Simulation summary

a-InGaZnO4, In atom (bonded to 5 O; to 6 O without the defect; 2.33 Å from the defect) at an O vacancy (charge +2; the missing O was bonded to 1 In, 2 Ga and 1 Zn; nearest metals In at 2.3 Å, Zn at 2.3 Å, Ga at 2.4 Å, Ga at 2.7 Å and Ga at 2.9 Å) | r²SCAN (remark: such values missed their lab check, which had only other elements; a learned potential made the glass; includes a lasting rearrangement of the glass) | ¹¹⁵In C_Q 235 MHz | quadrupole asymmetry parameter η 0.77